Cl8InPuTl2 [P2/m] by r2SCAN+rVV10 shifted to the HSE06 gap → refractive index at long wavelengths 1.79, electronic permittivity 3.21, refractive index at 589 nm 1.82, birefringence at long wavelengths 0.104, birefringence at 589 nm 0.115, Abbe number 36
Ga2IrZn [Cmcm] by DFT (r2SCAN) → resistivity times mean free path along worst axis 25.8 ×10⁻¹⁶ Ω m²